Crystal	Case	Method	Remark	Energy of the parent bulk crystal relative to the bulk monoclinic (P21/c) phase [meV per cation]
slab model of the orthorhombic Pca21 HfO2 (101) surface (free-standing, 8 cation layers)	polar axis [001], (1×2) surface cell of 73 Å² with 3 × (OH⁻ adsorbed on the P+ surface, H⁺ on the P− surface)	LDA on r²SCAN+rVV10 geometries	not checked against measurements	48.6
a free-standing (011) film of 5 cation layers cut from non-polar orthorhombic (Pbcn) Hf0.5Zr0.5O2	indexed on a 4.9 × 5.7 × 5.2 Å cell, Hf and Zr in alternate planes, bare	r²SCAN+rVV10	not checked against measurements	131.9
slab model of the orthorhombic Pca21 ZrO2 (001) surface (free-standing, 4 cation layers)	polar axis ∥ c, bare, relaxed in-plane cell, as-cut areas, +/− faces defined by as-cut P	LDA on r²SCAN+rVV10 geometries	not checked against measurements	40.1